DFT results

PBEsol gives Li2Se2AsPS2 (Pm) (3 + 3 superlattice) a mean distance from As to its nearest neighbour of 2.199 Å and a mean distance from P to its nearest neighbour of 2.071 Å.